First-principles data

barium gold indium germanide (BaAuIn2Ge) in I4mm, #107, substitutional Cd impurity at the In site, site fraction 1/10 / PET-OMat-S (machine-learned potential) / substitution energy 0.09 eV
intermetallic Ir3Cu4Al3 in P-1, #2, substitutional Ag impurity at the Cu site (next to 4 Al, 4 Cu and 3 Ir), site fraction 1/12 / DFT-PBEsol / substitution energy 0.47 eV
TaWS2Se2 in R3m, #160, substitutional Cl impurity at the Se site (next to 3 W), site fraction 1/8 / rVV10 / substitution energy 0.32 eV
Zr6CoSn2 in P-62m, Na substituting for Zr (13-fold site), 1 in 18 / DFT-PBEsol / substitution energy 1.95 eV